Computed values

With r2SCAN+rVV10, we obtain for C8H16MnN6O8 (P21/c) a mean Bader charge (Mn) of 1.61 e, a mean Bader charge (C) of 0.90 e, a mean Bader charge (O) of -1.28 e, a mean Bader charge (N) of -1.36 e and a mean Bader charge (H) of 0.60 e. Calculations on ErSnGe (Cmcm) with r2SCAN yield a mean Bader charge (Er) of 1.52 e, a mean Bader charge (Sn) of -0.50 e and a mean Bader charge (Ge) of -1.02 e. Calculations on C14H32N6 (P-1) with r2SCAN+rVV10 yield a mean Bader charge (C) of 0.36 e, a mean Bader charge (H) of 0.05 e and a mean Bader charge (N) of -1.12 e. Calculations on C4H10N14O3 (P-1) with r2SCAN+rVV10 yield a mean Bader charge (C) of 0.82 e, a mean Bader charge (H) of 0.49 e, a mean Bader charge (O) of -0.55 e and a mean Bader charge (N) of -0.47 e. With r2SCAN, we obtain for Ba2Ag3Zn2 (Cmcm) a mean Bader charge (Ba) of 1.22 e, a mean Bader charge (Ag) of -0.70 e and a mean Bader charge (Zn) of -0.18 e. With r2SCAN, we obtain for Fe (R-3m) a mean Bader charge (Fe) of 0.00 e. Calculations on Fe2Ni5Rh4 (C2/m) with r2SCAN yield a mean Bader charge (Fe) of 0.60 e, a mean Bader charge (Ni) of 0.02 e and a mean Bader charge (Rh) of -0.32 e. Calculations on Ba2NbS4 (I4/mmm) with r2SCAN+rVV10 yield a mean Bader charge (Ba) of 1.50 e, a mean Bader charge (Nb) of 1.91 e and a mean Bader charge (S) of -1.23 e. With r2SCAN, we obtain for NbAlB (Cmcm) a mean Bader charge (Nb) of 0.78 e, a mean Bader charge (Al) of 0.35 e and a mean Bader charge (B) of -1.13 e. Calculations on RhZn3 (I4/mmm) with r2SCAN yield a mean Bader charge (Rh) of -0.74 e and a mean Bader charge (Zn) of 0.25 e. Calculations on La14MgAl (P4/mmm) with r2SCAN yield a mean Bader charge (La) of 0.15 e, a mean Bader charge (Mg) of -0.56 e and a mean Bader charge (Al) of -1.58 e. With r2SCAN, we obtain for Zr3Pd3Zn2 (P63/mcm) a mean Bader charge (Zr) of 1.40 e, a mean Bader charge (Pd) of -1.49 e and a mean Bader charge (Zn) of 0.13 e. Calculations on ErSI (Pmmn) with r2SCAN+rVV10 yield a mean Bader charge (Er) of 1.96 e, a mean Bader charge (S) of -1.32 e and a mean Bader charge (I) of -0.64 e. With r2SCAN, we obtain for SrCoGe2 (Cmcm) a mean Bader charge (Sr) of 1.33 e, a mean Bader charge (Co) of -0.43 e and a mean Bader charge (Ge) of -0.45 e. With r2SCAN+U, we obtain for MnTa2(P2O7)3 (P21/c) a mean Bader charge (Mn) of 1.67 e, a mean Bader charge (Ta) of 3.18 e, a mean Bader charge (P) of 3.91 e and a mean Bader charge (O) of -1.50 e. Calculations on NbRu6Al5 (Cmmm) with r2SCAN yield a mean Bader charge (Nb) of 1.37 e, a mean Bader charge (Ru) of -1.89 e and a mean Bader charge (Al) of 2.00 e. With r2SCAN, we obtain for Hf2RhCu (P4/mmm) a mean Bader charge (Hf) of 1.49 e, a mean Bader charge (Rh) of -1.87 e and a mean Bader charge (Cu) of -1.10 e. With r2SCAN, we obtain for orthorhombic SrCuO2 a mean Bader charge (Sr) of 1.57 e, a mean Bader charge (Cu) of 1.01 e and a mean Bader charge (O) of -1.29 e. With r2SCAN+rVV10, we obtain for Ba3AlP3 (Cmce) a mean Bader charge (Ba) of 1.33 e, a mean Bader charge (Al) of 2.06 e and a mean Bader charge (P) of -2.02 e. Calculations on RbLa9Ir4O24 (I4/m) with r2SCAN yield a mean Bader charge (Rb) of 0.86 e, a mean Bader charge (La) of 2.17 e, a mean Bader charge (Ir) of 1.96 e and a mean Bader charge (O) of -1.18 e. With r2SCAN+rVV10, we obtain for SiTe2 (P21/c) a mean Bader charge (Si) of 0.88 e and a mean Bader charge (Te) of -0.44 e. With r2SCAN+rVV10, we obtain for C8H14O10S2 (P21) a mean Bader charge (C) of 0.46 e, a mean Bader charge (H) of 0.18 e, a mean Bader charge (O) of -1.27 e and a mean Bader charge (S) of 3.20 e. Calculations on HfTiRh (P4/nmm) with r2SCAN yield a mean Bader charge (Ti) of 0.88 e and a mean Bader charge (Rh) of -1.62 e. Calculations on CePd2Si2 (I4/mmm) with r2SCAN yield a mean Bader charge (Ce) of 1.59 e, a mean Bader charge (Pd) of -0.76 e and a mean Bader charge (Si) of -0.04 e.